Simulation summary

Calculations on a vacant Se site (Va_Se) in Cs2Ac2ZrSe6 (C2/m, #12) (site 8j at 0.21 0.15 0.69, in the growth that favours it most) with r²SCAN+rVV10 with HSE06 band edges (remark: further charges may be stable) yield a charge-state +2 formation energy (EF at the VB maximum) of -1.42 eV and a charge-state +1 formation energy (EF at the VB maximum) of 0.39 eV.